La4PdNi (space group P4/mcc), neutral La monovacancy, 24 atoms per supercell; PBEsol; average displacement of first-nearest-neighbor atoms away from the defect site 0.194 Å; displacement d_max of the most displaced host atom 1.238 Å
delta′-Ti2N (space group I41/amd), Ti-site Si, 12.5% Si substitution; LDA; density of states N(E) averaged over approximately EF ± 0.4 eV 0.524 states/eV per atom
TaNb2Mo9 (space group Immm); optPBE-vdW; E_form -0.1 eV/atom
LaNiGe3 (space group I4mm), Sb substituting for Ge (5-fold site), 1 in 15; r2SCAN+SOC; density of states N(E) averaged over approximately EF ± 0.4 eV 0.264 states/eV per atom
Ca2AuAg (space group Fm-3m), neutral Ag monovacancy, 32 atoms per supercell; r2SCAN; average displacement of first-nearest-neighbor atoms away from the defect site -0.012 Å; displacement d_max of the most displaced host atom 0.016 Å
Fe6PtPdNi4 (space group P4mm), Ni-site Cu (site 3 of 4), 25% Cu substitution; PBEsol; density of states N(E) averaged over approximately EF ± 0.4 eV 0.808 states/eV per atom; spin polarization near the Fermi level -45.28 %; net spin magnetization integrated over the cell 18.59 μ_B; maximum atom-resolved spin moment 2.754 μ_B
Li7VN4 (space group P42/nmc), neutral antisite vanadium on the Li sublattice (next to 4 Li, 4 N and 2 V), 48 atoms per supercell; PBEsol; calculated width of the largest electronic gap close to EF 1.462 eV; calculated HOMO-LUMO energy gap ΔEHL 0.496 eV
HfZr2Ti5N4 (space group Pmm2), N-site P (next to 1 Hf and 5 Ti), substitution level 1/12; OFR2; density of states N(E) averaged over approximately EF ± 0.4 eV 0.513 states/eV per atom
LaAlWO6 (space group P312); r2SCAN+D3(BJ); E_form -3.1 eV/atom
Ta3V (1 1 0) (space group Fm-3m), 6.8 Å thick layer; PBEsol+DMFT; max. long-lived d moment (PM state) 0.670 μ_B; max. d-shell μ_inst 2.062 μ_B; effective mass enhancement 1.200
K4HClBr2 (space group P2/m), neutral Cu interstitial, 32-atom cell; r2SCAN; displacement d_max of the most displaced host atom 1.486 Å
GaBP2 (space group Pmc21), Ga-site Ge, substitution level 1/8; SCAN+rVV10; calculated HOMO-LUMO energy gap ΔEHL 0.000 eV